- Mg-Al compound Mg7Al13 [P-3m1]: r2SCAN meta-GGA ρλ product along the least favorable axis 17.5 ×10⁻¹⁶ Ω m²
- Cu3 F1 O3 [P-1]: r2SCAN shifted to the HSE06 gap 589 nm refractive index along an indicatrix axis inclined at 43° to b 2.44, refractive index for 589 nm light polarised at an angle of 33° to the a-axis 3.35, 589 nm refractive index along an indicatrix axis inclined at 56° to b 3.88
- Ti-Mn-Co-Ga compound TiMnCoGa [Pmmm]: r2SCAN meta-GGA mean imaginary dielectric constant ε₂ due to interband transitions at wavelengths of 800 to 2500 nm 37
- Zr-Sn compound Zr3Sn [Pm-3m]: r2SCAN meta-GGA Drude plasma frequency 4.04 eV, Fermi-surface rms average of vF 3.81 ×10⁵ m/s, interconnect figure of merit ρλ 12.2 ×10⁻¹⁶ Ω m²
- I2 Np1 O2 Pr1 [P4mm]: r2SCAN+rVV10 energy separation to the next valence band of the same spin 0.00 eV
- SiAs2 [C2/m]: r2SCAN+rVV10 mh* (15° from a*) 0.20 m_e, hole effective mass along [010] 1.0 m_e, hole effective mass mh* at 15° from [001] 1.5 m_e
- Dy1 I1 Te1 [Pmmn]: r2SCAN+rVV10 (remark: 4f levels left out) hull distance 4 meV/atom, calculated density 6.12 g/cm³, DFT+SOC formation energy -1.625 eV/atom
- Sr2CuP2 [C2/m]: r2SCAN meta-GGA second-order elastic constant C11 108 GPa, second-order elastic constant C12 23.0 GPa, second-order elastic constant C13 46.0 GPa, second-order elastic constant C22 142 GPa, second-order elastic constant C23 28.5 GPa, second-order elastic constant C33 106 GPa